Simulation summary

tetragonal Ti2Mo2N3 (titanium molybdenum nitride) (I4/mmm, no. 139), (100) face / r²SCAN / γ_surf: 1.82 J/m2
tetragonal ScZr4N4 (scandium zirconium nitride) (I4/m, no. 87), (110) face / r²SCAN / γ_surf: 2.13 J/m2
monoclinic GeS2Sn (P2_1/m, no. 11) / r2SCAN+rVV10 / volume: 22.7 Å3/atom
tetragonal AgCdCuSiTe4 (I-4, no. 82) / r2SCAN+rVV10 / formation enthalpy: -0.19 eV atom⁻¹